Simulation summary

We ran r²SCAN on a free-standing 0.43 nm thick (100) film of Mo3Si in Pm-3n (3 atomic layers, both faces Mo/Si-terminated, 300 K, current along the less conductive in-plane <100> axis) (remark: not checked against measurements; magnetic here, unlike the bulk, perhaps spuriously) and found that its ballistic conductance per width is 5.10 G₀/nm, its ballistic conductance per cross-sectional area is 0.923 ×10¹⁵ S/m², its ratio to the bulk's ballistic conductance per area is 1.12, its ratio to the bulk's conductivity (at the same constant relaxation time) is 0.935 and its share of the ballistic conductance in the majority spin channel is 43 %. When the gas-phase ligand exchange ZrCl4 + SiH3N(CH3)2 → Zr(N(CH3)2)Cl3 + SiH3Cl is calculated with PBE0-D3(BJ)//ωB97X-D3(BJ) (remark: not checked against measurements), the reaction enthalpy at 298 K is 15.9 kJ/mol. We ran r2SCAN+rVV10 on a shorted capacitor of tetragonal (P4mm) BaTiO3 (001) between Ag(001) electrodes (16 cation planes thick, ending in TiO2 below and BaO above, fcc Ag strained to fit the film, abrupt single-domain model, polarized toward the top interface, reached by spontaneous reversal from the opposite polarity, planes counted from the interface that the polarization points away from) (remark: not checked against measurements) and found that its density of states at the Fermi level in cation plane 1 is 0.070 per eV per cation, its density of states at the Fermi level in cation plane 2 is 0.0020 per eV per cation, its density of states at the Fermi level in cation plane 3 is 0.040 per eV per cation, its density of states at the Fermi level in cation plane 4 is 0.00061 per eV per cation, its density of states at the Fermi level in cation plane 5 is 0.057 per eV per cation and its density of states at the Fermi level in cation plane 6 is 0.00075 per eV per cation. When an antiparallel bilayer of WSi2N4 on MoSi2N4 in AbBcBbA CbBaBbC stacking (sites lettered from the bottom, anions in capitals, strained to a common lattice) is calculated with optB86b-vdW (remark: not checked against measurements), the electrostatic potential step (vacuum above minus below) is 1.1 mV, the interlayer shear mode of rigid layers is 8.7 cm-1 and the interlayer breathing mode of rigid layers is 28.4 cm-1. We ran transition-state theory on PBEsol with r2SCAN+rVV10's prefactor on a single Cu adatom on a pseudomorphic Cu monolayer on W(110) (remark: not checked against measurements; the added element's arrangement is assumed; the prefactor is assumed, and may be tenfold off; only a scale, as the barrier is under 3 kT) and found that its rate per path of exchange with a surface atom (25 °C) is 1.5e+12 s⁻¹, its rate per path of exchange with a surface atom (100 °C) is 1.6e+12 s⁻¹, its rate per path of exchange with a surface atom (250 °C) is 1.7e+12 s⁻¹ and its rate per path of exchange with a surface atom (400 °C) is 1.8e+12 s⁻¹. When gaseous CoOI⁻ (anion of: iodooxocobalt) is calculated with ωB97M-V//ωB97X-D3(BJ), the ground-state spin multiplicity is 4. We ran harmonic transition-state theory on r2SCAN+rVV10//rev-vdW-DF2 on the reaction step from MoOF4* and AlH3* to AlH3F* and MoOF3* on the Mo(110) facet (remark: the same calculation in rev-vdW-DF2 missed its lab check on barriers; a reactant or product has no intact minimum; further bonds break past the saddle) and found that its log10 of the forward rate constant in s⁻¹ (200 °C, per site at unit coverages) is 8.8, its log10 of the forward rate constant in s⁻¹ (300 °C, per site at unit coverages) is 9.5 and its log10 of the forward rate constant in s⁻¹ (400 °C, per site at unit coverages) is 9.9. When gaseous FeCpEt(CO) (name: carbonyl(cyclopentadienyl)(ethyl)iron) is calculated with ωB97M-V//ωB97X-D3(BJ) (remark: not checked against measurements; a ground state's spin is unsure), the vertical ionization energy is 6.88 eV and the adiabatic ionization energy is 6.67 eV. When Nb replacing C (Nb_{C}) in 4H-SiC (4H crystal, defect of charge +2 and spin 2S = 1, Nb sitting off the k-type C lattice site) is calculated with r²SCAN, the distance from Nb to Si (the 4th nearest Si among the neighbors of Nb and of its starting site) is 2.67 Å and the stretching force constant between Nb and Si (the 4th nearest Si among the neighbors of Nb and of its starting site) is 4.7 eV/Å². We ran r2SCAN on HSE06 geometries on the complex formed by Ga replacing Si and B replacing Si (Ga_{Si}–B_{Si}) in alpha-quartz SiO2 (charge -1, spin 1/2, about C1 symmetry, nucleus: O with 1 B at 1.53 Å and 1 Ga at 1.91 Å, with the most spin) (remark: in a test radical the isotropic part was over 25% off the all-electron value) and found that its isotropic ¹⁷O hyperfine coupling a is -100 MHz and its axial ¹⁷O hyperfine coupling b (A∥ = a + 2b) is -123 MHz. When the first intermediate in the aqueous cleavage of the Si-O bond of Si(OH)3-OH by NH2OH (by its O) (3 further explicit waters, etchant at 1 mol/L, associative path; at this point: adduct) is calculated with B3LYP-D4/C-PCM, the Si-O distance (bond to the leaving group) is 1.745 Å. When the isolated neutral Rb–Zr diatomic system (lowest-energy spin-unrestricted solution found) is calculated with scalar-relativistic r2SCAN, the expectation value of S² (0.3 Å apart) is 3.77, the expectation value of S² (0.35 Å apart) is 0.76, the expectation value of S² (0.4 Å apart) is 0.76, the expectation value of S² (0.45 Å apart) is 0.75, the expectation value of S² (0.5 Å apart) is 3.75 and the expectation value of S² (0.6 Å apart) is 3.75. When the aqueous conversion of [Sn(C2O4)(H2O)2] (distorted seesaw, singlet, ligand bound by 2 carboxyl O) to [Sn(C2O4)(H2O)] (trigonal pyramidal, singlet, ligand bound by 2 carboxyl O) (balanced by liquid water; ligand, in any protonation state: oxalate) is calculated with ωB97M-V/SMD//B3LYP-D4 with no outer waters (remark: not checked against measurements), the standard Gibbs energy change at 25 °C is 4.3 kJ/mol. When one impact of a neutral 5 eV Cl atom on m-HfO2(-111) fluorinated to 18.3 F atoms/nm² (incident along the normal, on a line that passes 1.14 Å from F 1.0 Å above the top and 1.30 Å from Hf 0.5 Å below the top, slab at 0 K, at the moment of the greatest force on the projectile) is calculated with r2SCAN+rVV10 on r2SCAN geometries (remark: not checked against measurements; one trajectory, not a mean), the potential energy (relative to the slab at rest and the projectile far away) is 1.25 eV. When the reaction SiH3SiH* → SiH3* + SiH* on Si-terminated IrSi(011) (axes b < a < c) is calculated with r2SCAN+rVV10//rev-vdW-DF2 (remark: the same calculation in rev-vdW-DF2 missed its lab check), the activation barrier from the adsorbed reactant is 0.55 eV. When the aqueous [MoF6(H2O)] complex (capped trigonal prismatic, singlet) is calculated with ωB97M-V/SMD//B3LYP-D4 with 12 explicit outer waters, the total intrinsic atomic orbital charge on the outer waters is 0.23 e. We ran r²SCAN on Hf0.5Zr0.5O2, tetragonal, S.G. P42/nmc, cation sites 6.25% La and 6.25% Ta (εxx = εyy = -2% referred to the polar phase's (001) plane, this phase's own lowest-energy orientation, one SQS realization, Hf14Zr14La2Ta2O64) (remark: not checked against measurements; the tetragonal cell is distorted, and is tetragonal only on average) and found that its shortest edge of the pseudocubic cell is 4.987 Å, its middle edge of the pseudocubic cell is 5.185 Å and its longest edge of the pseudocubic cell is 5.359 Å. We ran LAK on r2SCAN geometries on an O atom (bonded to 3 In and 1 Ga at 1.87 to 2.64 Å) in a-In-Ga-O (cation ratio In:Ga = 2:1) (defect-free, melt-quenched sample 2) (remark: such values missed their lab check; a learned potential made the glass) and found that its quadrupole coupling C_Q of ¹⁷O is 3.10 MHz. We ran r²SCAN on wurtzite Ga0.75Sc0.25N with In on 8.33% of the cation sites (stress-free, one quasi-random Ga32Sc12In4N48 cell) (remark: not checked against measurements) and found that its longitudinal sound speed along c at open circuit is 7.13 km/s. We ran PBEsol ΔSCF on r2SCAN+rVV10 geometries on a Si atom (in SiH3; bonded to 3 H, and to Si of the surface) of reacted SiH3Cl (split into SiH3 (on Si) and Cl (on Si)) on clean Si(100)-p(2×2) surface with asymmetric dimers (adsorption density 0.85 nm⁻²) (remark: not checked against measurements; other products may be lower) and found that its core-level Si 2p3/2 binding-energy shift (relative to Si bonded to 3 H and Cl in gaseous SiH3Cl) is -2.89 eV. We ran harmonic transition-state theory on optB88-vdW//rev-vdW-DF2 on the reaction CH2CCH* → CH2CC* + H* on Al/Ir-terminated IrAl(110) (remark: the same calculation in rev-vdW-DF2 missed its lab check on barriers; a much lower path may exist) and found that its log10 of the forward rate constant in s⁻¹ (200 °C) is 0.3, its log10 of the forward rate constant in s⁻¹ (300 °C) is 2.7, its log10 of the forward rate constant in s⁻¹ (400 °C) is 4.4 and its log10 of the backward rate constant in s⁻¹ (300 °C, per site at unit coverages) is 6.0. We ran ωB97M-V without VV10//ωB97X-D3(BJ) on gaseous Y(OH)3 (name: trihydroxoyttrium) and found that its dipole moment is 0.01 D. We ran PBE0-D3(BJ)//ωB97X-D3(BJ) on the gas-phase dissociative electron attachment e⁻ + MoCl(CO)2 → Mo(CO)2 + Cl⁻ (remark: not checked against measurements; a ground state's spin is unsure) and found that its thermochemical threshold energy at 0 K is 0.79 eV. When the reaction CrOF4(g) + e⁻ → O⁺(g) + CrF4⁻(g) + e⁻ is calculated with PBE0-D3(BJ)//ωB97X-D3(BJ) (remark: not checked against measurements), the thermochemical threshold energy at 0 K is 11.91 eV.